Calculated properties

Crystal; Space group; Theory; Result; lab value
tetragonal NiSi; P4/nmm, no. 129; r²SCAN; "mass density 6.34 g/cm³; energy relative to the most stable decomposition products 64 meV/atom; E_coh 5.07 eV per atom; N(EF) 0.27 per eV per atom"; NiSi (Pnma): density = 5.93 g/cm³
Ni2Cu7Be8Pb; P4/nmm; GGA-PBEsol; "mass density 7.28 g/cm³; energy relative to the most stable decomposition products 35 meV/atom; N(EF) 0.34 per eV per atom"; -
monoclinic Ta10Te5Se13; Cm, no. 8; r2SCAN+rVV10; "mass density 9.32 g/cm³; energy relative to the most stable decomposition products 23 meV/atom; E_coh 5.44 eV per atom; N(EF) 0.41 per eV per atom"; -
orthorhombic IrGe; Pnma, no. 62; r²SCAN; "mass density 14.05 g/cm³; E_coh 5.84 eV per atom; N(EF) 0.521 per eV per atom"; -
Hf3MoTe3O2F16; C2; r2SCAN+D4; "mass density 5.42 g/cm³; energy relative to the most stable decomposition products 91 meV/atom"; -
monoclinic Cs2CaP2S6; P21/c, no. 14; r2SCAN+rVV10; "mass density 2.94 g/cm³; energy relative to the most stable decomposition products -19 meV/atom; E_coh 3.90 eV per atom"; -
tetragonal TaNb29O31; P4, no. 75; r²SCAN; "mass density 7.42 g/cm³; energy relative to the most stable decomposition products 47 meV/atom; E_coh 6.84 eV per atom; N(EF) 0.36 per eV per atom"; -
orthorhombic Ti2WSi6; C222, no. 21; r²SCAN; "mass density 6.04 g/cm³; E_coh 5.50 eV per atom; N(EF) 0.251 per eV per atom"; -
Ac2ScAlO6; R-3; r²SCAN; "mass density 8.20 g/cm³; energy relative to the most stable decomposition products 3 meV/atom; E_coh 6.88 eV per atom"; -
cubic BeAl2O4; Fd-3m, no. 227; r²SCAN; "mass density 3.71 g/cm³; energy relative to the most stable decomposition products 50 meV/atom; E_coh 6.37 eV per atom"; BeAl2O4 (chrysoberyl, Pnma): density = 3.7 g/cm³ (from specific gravity)
orthorhombic Rb2LiVO4; Cmc21, no. 36; r²SCAN; "mass density 3.61 g/cm³; E_coh 4.83 eV per atom"; -
monoclinic LiTiO(AsO4); P21/c, no. 14; r2SCAN+rVV10; "mass density 3.71 g/cm³; energy relative to the most stable decomposition products 22 meV/atom; E_coh 5.32 eV per atom"; -